{"compound": "amorphous indium-zinc oxide (1:5 In:Zn)", "system": "O atom (bonded to 3 Zn; to 4 Zn without the defect; 1.61 Å from the defect) at interstitial H (charge -1; as a hydroxyl; nearest metals Zn at 2.3 Å, Zn at 2.3 Å, Zn at 2.6 Å, Zn at 2.7 Å and Zn at 2.9 Å)", "method": "LAK on r2SCAN geometries", "remark": "such values missed their lab check; a learned potential made the glass; it may ionize in a larger cell; metals trap two of the electrons, and in HSE06 such forms are almost never as stable as charge +1; the sign means little, as η is near 1", "quadrupole coupling C_Q of ¹⁷O [MHz]": 3.23}
{"compound": "cubic zinc telluride (ZnTe)", "space_group": "F-43m", "system": "shear displacement of 1/2[1-10] across the (111) slip plane, shuffle-type slip, 10×10²⁰ e⁻/cm³ of free carriers", "method": "PBEsol on r2SCAN geometries", "remark": "not checked against measurements", "unstable stacking fault energy (also relaxed sideways) [mJ/m²]": 356}
{"compound": "SiClN(CH3)2* dissociation to SiN(CH3)2* + Cl* on the NiSi(111) surface exposing both Ni and Si", "method": "harmonic transition-state theory on optB88-vdW//rev-vdW-DF2", "remark": "the same calculation in rev-vdW-DF2 missed its lab check on barriers", "log10 of the backward rate constant in s⁻¹ (300 °C, per site at unit coverages)": 4.3}
{"compound": "Ti(N(CH3)2)3Cp adsorbed on Si-terminated C49-TiSi2(021) (axes a < c < b)", "method": "detailed balance with unit sticking on rev-vdW-DF2", "remark": "this method missed its lab check on binding energies", "log10 of the desorption rate constant in s⁻¹ (200 °C)": 8.7, "log10 of the desorption rate constant in s⁻¹ (300 °C)": 10.7, "log10 of the desorption rate constant in s⁻¹ (400 °C)": 12.1}
{"compound": "the reaction cyclo[CCCH2CHCCHCHCH2]* → cyclo[CCCH2CHCCCHCH2]* + H* on Rh(211)", "method": "RPBE//rev-vdW-DF2", "remark": "not checked against measurements", "reaction energy (each species adsorbed separately) [eV]": -0.32}
{"compound": "Σ57 (774)[1-10] symmetric tilt grain boundary in bcc Nb", "method": "r2SCAN", "remark": "this method missed its lab check", "grain boundary energy [J/m²]": 1.24, "excess volume per area [Å]": 0.10}
{"compound": "monoclinic zirconium(IV) oxide", "space_group": "P2_1/c", "system": "H–H complex (H(i)–H(i)), charge +1, spin 1/2, about C1 symmetry, nucleus: Zr with 7 O at 2.04 to 2.32 Å, 4.0 Å from the atom with the most spin", "method": "HSE06", "remark": "this charge is never the stable one", "net spin on the atom (in its Voronoi cell) [electrons]": 0.026, "net s spin on the atom (in its PAW sphere) [electrons]": 0.002, "net d spin on the atom (in its PAW sphere) [electrons]": 0.020}
{"compound": "diamond cubic elemental silicon", "space_group": "Fd-3m", "system": "In–Al complex (In(Si)–Al(Si)), charge -1, spin 1/2, about C3v symmetry, nucleus: Si with 4 Si at 2.35 to 2.36 Å, 5.81 Å from the atom with the most spin, mean of 3 alike", "method": "DD-PBE0 on HSE06 geometries", "net spin on the atom (in its Voronoi cell) [electrons]": 0.013}
{"compound": "aqueous-phase reaction between HF and Si(OH)3(OSiF(OH)2) producing SiF2(OH)2 and Si(OH)4", "system": "in pure water, 1 M undissociated molecules, continuum solvation only", "method": "ωB97M-V/C-PCM//B3LYP-D4", "remark": "checked against only a few measurements", "Gibbs energy of reaction at 25 °C [kJ/mol]": -23.3}
{"compound": "the reaction RuO4* → RuO3* + O* on Ru(0001) precovered with 11.8 H per nm²", "system": "1.02 nm² cell", "method": "RPBE//rev-vdW-DF2", "remark": "the clean surface's value is doubtful", "energy of the transition state less that on the clean surface, both relative to the gas [eV]": 1.29}
{"compound": "ruthenium cluster (6 atoms) on SiO2 (α-cristobalite, (101) surface, 4.9 Si-CH3 per nm²)", "system": "most stable configuration found, no reaction with the surface", "method": "rev-vdW-DF2", "remark": "the same calculation in r2SCAN+rVV10 missed its lab check; rests on an intact structure that is metastable against reacting with the surface; the program warned about an electronic state", "binding energy per atom against isolated adatoms (positive if bound) [eV]": 3.05, "energy to detach one atom as an isolated adatom [eV]": 3.60, "energy to split into adsorbed clusters of 4 and 2 atoms [eV]": 5.30, "energy to split into adsorbed clusters of 3 and 3 atoms [eV]": 6.11}
{"compound": "a shorted capacitor of polar (Pca21) Hf0.5Zr0.5O2 (001) between Ti-ended TiN(111) electrodes", "system": "8 cation planes thick, ordered alloy, rock-salt TiN strained to fit the film, abrupt single-domain model, polarization counted from cubic fluorite, with 1/2 O added for each outermost cation at its top interface, polarized toward the top interface", "method": "r2SCAN+rVV10", "remark": "not checked against measurements", "out-of-plane electric field in the film (negative if it opposes the polarization) [MV/cm]": -2.6}
{"compound": "gaseous SbOCl2", "system": "name: dichlorooxoantimony", "method": "ωB97M-V//ωB97X-D3(BJ)", "O 2p share of the extra electron's orbital in the relaxed anion [%]": 64, "Cl 3p share of the extra electron's orbital in the relaxed anion [%]": 16, "Sb 5s share of the extra electron's orbital in the relaxed anion [%]": 10, "Sb 5p share of the extra electron's orbital in the relaxed anion [%]": 7, "root-mean-square radius of the extra electron's orbital in the relaxed anion [Å]": 1.9}
{"compound": "abstraction reaction WF6 + H → WF5 + HF in the gas phase", "method": "transition-state theory with Eckart tunneling on PW6B95-D3(BJ)//ωB97X-D3(BJ)", "remark": "not checked against measurements; strong spin-orbit coupling is left out", "log10 of the rate constant in cm³ molecule⁻¹ s⁻¹ (100 °C, high-pressure limit)": -15.9, "log10 of the rate constant in cm³ molecule⁻¹ s⁻¹ (200 °C, high-pressure limit)": -14.8, "log10 of the rate constant in cm³ molecule⁻¹ s⁻¹ (300 °C, high-pressure limit)": -14.0, "log10 of the rate constant in cm³ molecule⁻¹ s⁻¹ (400 °C, high-pressure limit)": -13.4}
{"compound": "the gas-phase reaction PbF3 → PbF2 + F", "method": "PBE0-D3(BJ)", "bond dissociation enthalpy at 298 K [kJ/mol]": 145.7, "reaction entropy at 298 K and 1 bar [J/(mol K)]": 119}
{"compound": "Mo(PF3)* → Mo* + PF3* step on silicon-terminated tetragonal MoSi2(112)", "method": "optB88-vdW//rev-vdW-DF2", "remark": "this method puts whole depositions too far uphill", "reaction energy (each species adsorbed separately) [eV]": 1.22}
{"compound": "amorphous Ga-Zn oxide (Ga:Zn = 1:1)", "system": "O atom (neighbours Zn at 1.97 Å (which has 4 O), Ga at 1.99 Å (3 O), Ga at 2.01 Å (4 O), Zn at 2.11 Å (4 O); 4.8 Å from the defect) at an O vacancy holding one H (charge 0; as H on metal; the missing O was bonded to 2 Ga and 1 Zn; nearest metals Ga at 1.8 Å, Zn at 2.0 Å, Ga at 2.9 Å, Zn at 3.0 Å and Zn at 3.1 Å)", "method": "HSE06 on r2SCAN geometries", "remark": "a learned potential made the glass; this form is never the stable one in HSE06", "net s spin on the atom (in its PAW sphere) [electrons]": 0.008, "net p spin on the atom (in its PAW sphere) [electrons]": 0.054}
{"compound": "epsilon-AuSn2", "system": "relaxed using the r2SCAN functional, a the shortest axis and c the longest", "method": "PBEsol + Boltzmann transport with a constant mean free path", "remark": "not checked against measurements", "transverse orbital magnetoresistance Δρ/ρ (averaged over three axes, with field times mean free path at 100 T nm) [%]": 7.1, "transverse orbital magnetoresistance Δρ/ρ (averaged over three axes, with field times mean free path at 1000 T nm) [%]": 130, "longitudinal orbital magnetoresistance Δρ/ρ (averaged over three axes, with field times mean free path at 100 T nm) [%]": 3.2, "longitudinal orbital magnetoresistance Δρ/ρ (averaged over three axes, with field times mean free path at 1000 T nm) [%]": 35}
{"compound": "reactant complex of the gas-phase reaction Mo(cyclo[CH2CHCHCHCHCHCH])(CO)2 + C6H5OH → MoH(cyclo[CH2CHCHCHCHCHCH])(OC6H5)(CO)2", "system": "singlet; second reactant: a molecular model of a phenolic hydroxyl; surface modeled: an oxidised carbon mask, or a resist", "method": "ωB97X-D3(BJ)", "H-O distance (bond that the reaction breaks) [Å]": 0.97, "H-O Mayer bond order (bond that the reaction breaks)": 0.94, "Mo-H distance (bond that the reaction forms) [Å]": 3.76, "Mo-H Mayer bond order (bond that the reaction forms)": 0.00, "Mo-O distance (bond that the reaction forms) [Å]": 3.96, "Mo-O Mayer bond order (bond that the reaction forms)": 0.00}
{"compound": "gas-phase ion-pair process e⁻ + La(OH)3 → La(OH)2⁺ + OH⁻ + e⁻", "method": "PBE0-D3(BJ)//ωB97X-D3(BJ)", "remark": "not checked against measurements", "thermochemical threshold energy at 0 K [eV]": 8.39}
{"compound": "β-Ga2O3", "space_group": "C2/m", "system": "C on O's site, in its lowest form at each charge", "method": "HSE06", "remark": "not checked against measurements", "slope of the formation energy with tensile biaxial strain in the (001) plane (charge +4, Fermi level at the valence band top) [meV/%]": -148, "slope of the formation energy with tensile strain under uniaxial stress along [100] (charge +4, Fermi level at the valence band top) [meV/%]": -51}
{"compound": "substitutional defect Au_Se in an unsupported InSe sheet one monolayer thick", "method": "HSE06", "remark": "a lower bound, as the guest's own compounds aren't counted; not checked against measurements", "formation energy when neutral (In-rich, with Au from fcc Au) [eV]": 1.60, "formation energy when neutral (Se-rich, with Au from fcc Au) [eV]": 2.89}
{"compound": "amorphous In-Ga-Zn-O (In:Ga:Zn = 10:1:1)", "system": "O atom (neighbours In at 2.12 Å (which has 5 O), In at 2.14 Å (5 O), In at 2.20 Å (5 O), Zn at 2.32 Å (5 O)), no defects, quench #1, broadening = 1 eV, energy calibrated to expt. ZnO peak", "method": "r2SCAN with a full core hole", "remark": "not checked against measurements; a learned potential made the glass", "peak cross-section of the O K-edge absorption (1st of 2 peaks) [Mb]": 1.08, "peak cross-section of the O K-edge absorption (2nd of 2 peaks) [Mb]": 0.85}
{"compound": "decomposition of surface-bound Ir(CH3C(O)CC(CH3)O) to adsorbed Ir and adsorbed CH3C(O)CC(CH3)O on iridium (111)", "method": "harmonic transition-state theory on rev-vdW-DF2", "remark": "this method missed its lab check on barriers", "log10 of the forward rate constant in s⁻¹ (200 °C)": 3.7, "log10 of the forward rate constant in s⁻¹ (300 °C)": 5.5, "log10 of the forward rate constant in s⁻¹ (400 °C)": 6.7, "log10 of the backward rate constant in s⁻¹ (300 °C, per site at unit coverages)": 7.7}